| formula | symmetry | case | functional | mean atomic volume [Å3/atom] |
|---|---|---|---|---|
| NiCu3Ag | Cm, monoclinic | - | r²SCAN | 12.4 |
| NbWSiC3 | P3m1, trigonal | (10-10) biaxial strain, ε = +1.6% | HSE06 | 12.5 |